Computed values

PdPtRb4 (space group R-3m, rhombohedral), keeping the K4PtPd lattice
functional: PET-OMat-S (machine-learned potential)
shear modulus (Hill average): 4.26 GPa
Young's modulus (Hill average): 11.87 GPa
elastic constant C11: 23.05 GPa
elastic constant C12: 15.41 GPa
elastic constant C13: 16.62 GPa
elastic constant C33: 23.30 GPa

ILuPTl (space group R3m, rhombohedral)
functional: TASK
hole mass (harmonic mean over directions): 0.526 m_e